Task: estimate the PBEsol on r2SCAN+rVV10 geometries result for an isolated slab with 5 metal-atom layers built from bulk non-polar Pbcn Hf0.5Zr0.5O2 in the (011) orientation (4.9 x 5.7 x 5.2 Å reference cell for hkl, interleaved Hf and Zr planes, uncovered surfaces) (remark: not checked against measurements; it may have no barrier to the lower form; only metastable).
Answer: surface formation energy (mean of both faces) 1.7 J/m², ΔE vs. bulk monoclinic (P21/c) 943.4 meV per cation and absolute value of the vacuum-level discontinuity across the film 0.27 eV

Q: What does RPBE//r2SCAN+rVV10 give for the reaction H* + H* → H2(g) (recombinative desorption) at neighbouring atoms of two dimers in one row (Si-H and Si-H) on H/Si(001)-(2×1) with one Sn atom at the nearest like surface site not directly bonded to the active site (lateral cell area of 2.36 nm²) (remark: not checked against measurements)?
A: The E_rxn to fully separated products is 2.09 eV, the pre-desorption reaction energy (to adsorbed products) is 2.11 eV and the desorption energy of the gaseous product is -0.02 eV.

Task: estimate the r2SCAN with semicore states result for an O atom (bonded to 1 In and 2 Zn at 1.86 to 2.03 Å) in amorphous InGaZnO4 with a low mass density of 4.75 g cm⁻³ (pristine, quenched model 4) (remark: such values missed their lab check; a learned potential made the glass).
Answer: ¹⁷O C_Q 5.24 MHz

Q: What does CCSD(T)//ωB97X-D3(BJ) give for neutral loss of SH on electron ionization of gaseous Ti(SH)2 (products: Ti(SH)⁺ + SH + 2 e⁻) (remark: not checked against measurements)?
A: The thermochemical threshold at 0 K is 10.55 eV.

Q: What does r2SCAN on r2SCAN+rVV10 geometries give for reacted XeF2 (split into Xe (with no bond to the surface) and 2 × F (on Si)) on bare CoSi2(111), ending in a Si-Co-Si trilayer (coverage 0.91 per nm²) (remark: other products may be lower)?
A: The work function of the adsorbate-covered surface is 5.44 eV.

Task: estimate the rev-vdW-DF2 result for atomic H adsorbed on Ir(111) precovered with 6.8 Cl per nm² (1.03 nm² cell).
Answer: nearest-neighbour H_ads–Ir_surf distance 1.60 Å

Task: estimate the rev-vdW-DF2//r2SCAN+rVV10 result for the etch step (*Si)2(*SiH)SiH + Br2(g) → (*Si)2SiHBr + *SiHBr (Br2 breaking the Si-Si dimer bond) on Si(100)-(2×1), with one H on each dimer atom (1.18 nm² cell) (remark: r2SCAN+rVV10 missed its lab check on barriers; a lower path may exist).
Answer: intrinsic barrier from the adsorbed state 0.36 eV, saddle-point energy relative to the separated reactants -0.03 eV, reverse barrier 2.41 eV and E_a,overall (largest rise from any state to a later one) 0.36 eV

Task: estimate the RPBE result for pseudomorphic Ti/Mo(110) (remark: the same calculation in r2SCAN+rVV10 missed its lab check on wetting).
Answer: energy change per atom on transferring metal from its unstrained bulk to monolayer 1 (negative when it wets) -0.45 eV, energy cost per atom of growing monolayer 2 from strain-free bulk metal 0.09 eV, surface energy change Δγ at 1 ML, with the film metal referenced to its bulk -1.00 J/m², binding energy per atom of the first monolayer relative to free atoms (positive = bound) 5.26 eV and energy of the substrate-capped first monolayer relative to the uncapped overlayer, per film atom 0.15 eV

Q: What does PBEsol (partly with r2SCAN force constants) + T-matrix and Boltzmann transport give for P on Ga's site in α-Ga2O3 in R-3c (charge +2, no free-carrier scattering, 1e20 defects/cm³, averaged over directions) (remark: the same calculation in r2SCAN missed its lab check on dopants that give free carriers)?
A: The κ_lat at 300 K with the defects modeled as pure mass disorder is 14.9 W/mK.

Q: What does LAK + Boltzmann transport with a constant relaxation time give for rock-salt YS in Fm-3m (r2SCAN structure) (remark: the same calculation in r2SCAN missed its lab check on Hall coefficients for a constant mean free path)?
A: The low-field ordinary Hall constant at 295 K (positive if hole-like) is -2.24 ×10⁻¹⁰ m³/C.

Task: estimate the r2SCAN ΔSCF result for an In atom (neighbours O at 2.11, 2.18, 2.18, 2.39, 2.40 and 2.44 Å; nearest metal Zn at 3.06 Å; 2.57 Å from the defect) at an O vacancy (charge +2; the missing O was bonded to 2 In, 1 Ga and 1 Zn; nearest metals Ga at 2.1 Å, Zn at 2.4 Å, In at 2.4 Å, In at 2.6 Å and Ga at 3.2 Å) in a-In–Ga–Zn–O with cation ratio In:Ga:Zn = 2:1:2 (remark: not checked against measurements; a learned potential made the glass; without the cell's charged background, about 0.2 eV higher per unit of positive charge).
Answer: XPS chemical shift ΔE_b of the In 3d level relative to its mean in the defect-free film 0.79 eV

Q: What does r2SCAN+rVV10 give for HCHO/Cu(111), clean surface (non-dissociative adsorption, θ = 1.14 nm⁻²)?
A: The Q_Bader(adsorbate), net is -0.51 e and the ΔΦ_ads is -0.32 eV.